{"formula": "amorphous SiO2 with a surface OH density of 4.1 nm⁻²", "case": "etch step (*O)SiF3 + Cl2(g) → *OCl + SiClF3(g) (Cl2 breaking the last Si-O back bond; once the site has reacted with 1 HF), at the Si atom initially coordinated to three F at 1.56, 1.57 and 1.58 Å and one O at 1.59 Å, breaking the 1.59 Å bond, 1.45 nm² supercell", "xc": "r²SCAN+rVV10", "remark": "one patch of a glass that a learned potential made; one site of one small amorphous model; the surface is metastable, as it has a lower form", "highest occupied level of the slab (before the step, relative to vacuum) [eV]": -8.31, "lowest unoccupied level of the slab (before the step, relative to vacuum) [eV]": -1.97, "change in the cell's outward dipole (at the transition state, from the surface before the step) [e Å]": -0.67}